r2SCAN+rVV10 predicts that the ligand transfer F* + Hacac → acac* + HF, which hands acac to a top Al atom (originally bonded to 3 N and 3 F) on AlN(0001), with three F for every four top Al atoms (1.33 nm² cell) (remark: the polar slab has an unscreened field) has an interatomic O-Al distance in the activated complex (bond made by the reaction) of 1.75 Å, an interatomic H-F distance in the activated complex (bond made by the reaction) of 0.98 Å, a r(H-O) at the TS, bond broken of 1.76 Å and a lower bound on the imaginary frequency of the transition state of 536 cm⁻¹.